Relaxed structures from a DFT study of N2H4 adsorbed on bare GaAs(110)

They can include metastable forms and reference structures, such as a clean host or a free molecule. Learned potentials proposed many of the starting structures, and made any amorphous part.

A slab (As30Ga30H4N2), relaxed in r2SCAN+rVV10 with the first 24 atoms held:
66
Lattice="11.9803 0 0 0 11.2952 0 0 0 25" pbc="T T F"
As 1.997 1.584 5
As 5.99 1.583 5.001
As 9.984 1.584 5
As 1.997 7.231 5
As 5.99 7.231 5
As 9.984 7.231 5
Ga 0 0.397 5.671
Ga 3.993 0.396 5.671
Ga 7.987 0.396 5.671
Ga 0 6.044 5.671
Ga 3.993 6.044 5.671
Ga 7.987 6.044 5.671
Ga 1.996 2.787 7.159
Ga 5.99 2.787 7.159
Ga 9.984 2.787 7.159
As 0 4.211 7.239
As 3.993 4.21 7.239
As 7.987 4.21 7.239
Ga 1.997 8.434 7.158
Ga 5.99 8.434 7.159
Ga 9.984 8.434 7.158
As 0 9.858 7.238
As 3.994 9.858 7.238
As 7.987 9.858 7.238
As 1.998 1.432 9.233
As 5.99 1.423 9.226
As 9.984 1.422 9.224
Ga 0.001 5.648 9.235
Ga 3.995 5.647 9.235
Ga 7.986 5.654 9.226
As 1.998 7.083 9.235
As 5.988 7.084 9.234
As 9.985 7.082 9.234
Ga 0.004 11.29 9.232
Ga 3.992 11.289 9.234
Ga 7.986 11.284 9.235
As 4 4.217 11.235
As 7.985 4.239 11.201
As 11.977 4.213 11.232
As 7.982 9.838 11.228
As 4.006 9.856 11.229
As 11.972 9.857 11.227
Ga 2 2.8 11.294
Ga 6.008 2.802 11.272
Ga 9.965 2.803 11.267
Ga 1.999 8.445 11.305
Ga 5.99 8.401 11.333
Ga 9.98 8.416 11.321
Ga 0.024 0.398 12.786
Ga 3.982 0.398 12.788
Ga 7.982 0.381 12.777
Ga 0.003 6.053 12.799
Ga 4.01 6.057 12.808
Ga 7.986 5.857 13.024
As 5.994 1.584 13.436
As 9.982 1.572 13.427
As 2.001 1.602 13.467
As 2.002 7.236 13.459
As 6.004 7.221 13.48
As 9.983 7.22 13.46
H 8.787 3.762 14.335
H 7.189 3.97 14.631
N 8.08 4.465 14.587
H 9.005 5.802 15.728
N 8.325 5.06 15.874
H 8.756 4.366 16.477

A slab (As30Ga30H4N2), relaxed in r2SCAN+rVV10 with the first 24 atoms held:
66
Lattice="11.9803 0 0 0 11.2952 0 0 0 25" pbc="T T F"
As 1.997 1.584 5
As 5.99 1.583 5.001
As 9.984 1.584 5
As 1.997 7.231 5
As 5.99 7.231 5
As 9.984 7.231 5
Ga 0 0.397 5.671
Ga 3.993 0.396 5.671
Ga 7.987 0.396 5.671
Ga 0 6.044 5.671
Ga 3.993 6.044 5.671
Ga 7.987 6.044 5.671
Ga 1.996 2.787 7.159
Ga 5.99 2.787 7.159
Ga 9.984 2.787 7.159
As 0 4.211 7.239
As 3.993 4.21 7.239
As 7.987 4.21 7.239
Ga 1.997 8.434 7.158
Ga 5.99 8.434 7.159
Ga 9.984 8.434 7.158
As 0 9.858 7.238
As 3.994 9.858 7.238
As 7.987 9.858 7.238
As 1.998 1.432 9.233
As 5.989 1.423 9.225
As 9.984 1.422 9.224
Ga 0 5.648 9.235
Ga 3.995 5.647 9.235
Ga 7.985 5.655 9.226
As 1.998 7.083 9.235
As 5.988 7.084 9.234
As 9.985 7.083 9.234
Ga 0.003 11.29 9.232
Ga 3.992 11.289 9.233
Ga 7.986 11.283 9.235
As 3.999 4.217 11.235
As 7.984 4.238 11.2
As 11.976 4.212 11.232
As 7.981 9.838 11.227
As 4.004 9.856 11.229
As 11.971 9.857 11.227
Ga 1.999 2.799 11.294
Ga 6.006 2.802 11.271
Ga 9.964 2.803 11.267
Ga 1.997 8.445 11.305
Ga 5.988 8.401 11.334
Ga 9.979 8.416 11.322
Ga 0.022 0.397 12.786
Ga 3.98 0.398 12.788
Ga 7.981 0.38 12.776
Ga 0.001 6.053 12.799
Ga 4.007 6.057 12.808
Ga 7.984 5.857 13.021
As 5.993 1.582 13.435
As 9.981 1.572 13.427
As 1.998 1.602 13.467
As 2 7.236 13.459
As 6.002 7.22 13.48
As 9.981 7.219 13.46
H 8.774 3.76 14.337
H 7.173 3.973 14.62
N 8.067 4.465 14.585
H 8.989 5.793 15.74
N 8.301 5.056 15.875
H 8.72 4.357 16.481

A slab (As30Ga30H4N2), relaxed in r2SCAN+rVV10 with the first 24 atoms held:
66
Lattice="11.9803 0 0 0 11.2952 0 0 0 25" pbc="T T F"
As 1.997 1.584 5
As 5.99 1.583 5.001
As 9.984 1.584 5
As 1.997 7.231 5
As 5.99 7.231 5
As 9.984 7.231 5
Ga 0 0.397 5.671
Ga 3.993 0.396 5.671
Ga 7.987 0.396 5.671
Ga 0 6.044 5.671
Ga 3.993 6.044 5.671
Ga 7.987 6.044 5.671
Ga 1.996 2.787 7.159
Ga 5.99 2.787 7.159
Ga 9.984 2.787 7.159
As 0 4.211 7.239
As 3.993 4.21 7.239
As 7.987 4.21 7.239
Ga 1.997 8.434 7.158
Ga 5.99 8.434 7.159
Ga 9.984 8.434 7.158
As 0 9.858 7.238
As 3.994 9.858 7.238
As 7.987 9.858 7.238
As 1.995 1.43 9.229
As 5.991 1.43 9.232
As 9.986 1.433 9.234
Ga 3.993 5.64 9.232
Ga 7.988 5.643 9.232
Ga 11.977 5.648 9.231
As 1.996 7.075 9.227
As 5.99 7.073 9.226
As 9.981 7.082 9.232
Ga 0.001 11.291 9.234
Ga 3.994 11.294 9.237
Ga 7.988 11.293 9.236
As 0.007 4.218 11.226
As 3.989 4.186 11.217
As 7.977 4.202 11.222
As 0.006 9.861 11.235
As 3.997 9.889 11.226
As 7.982 9.861 11.236
Ga 1.989 2.766 11.309
Ga 5.984 2.762 11.317
Ga 9.986 2.797 11.301
Ga 5.972 8.448 11.276
Ga 9.985 8.447 11.296
Ga 2.02 8.452 11.276
Ga 0.002 0.413 12.797
Ga 7.982 0.411 12.799
Ga 3.99 6.015 12.772
Ga 8.012 6.033 12.783
Ga 11.972 6.051 12.793
Ga 3.987 0.224 13.043
As 2.011 7.227 13.438
As 5.99 7.199 13.42
As 1.992 1.592 13.452
As 5.985 1.581 13.466
As 9.982 1.592 13.458
As 9.984 7.247 13.467
H 3.482 9.393 14.499
N 3.893 10.296 14.753
H 5.563 9.256 15.048
H 3.225 10.717 15.396
H 5.69 10.838 15.402
N 5.092 10.023 15.532
